RPBE//rev-vdW-DF2 predicts that Nb(CH3)2Cl adsorbed on Si-terminated NbSi2(10-12) (remark: the same calculation in rev-vdW-DF2 missed its lab check; the surface itself rearranges) has a formation energy referenced to solid Nb and gas-phase CH4, HCl and H2 of 0.23 eV.